Computed values

compound	symmetry	method	result
Ga₆P₃Sb₂As	Cm	HSE	cell volume per atom 23.4 A^3/atom
BaNa₄As₂	R3̄m	r²SCAN	lowest q = 0 optical phonon frequency ν_opt (minus sign if imaginary) 62.40 cm-1